DFT results

compound	case	method	remark	oxygen-17 quadrupole coupling constant (QCC) [MHz]	integrated spin magnetization in the atom's Voronoi volume [electrons]
m-HfO<sub>2</sub>	Cu<sub>i</sub>-Al<sub>Hf</sub> complex, charge -1, spin 1/2, about C1 symmetry, nucleus: O with 4 Hf at 2.08 to 2.29 Å, 2.47 Å from the atom with the most spin	r²SCAN on HSE06 geometries	this charge is never the stable one	-0.83	0.069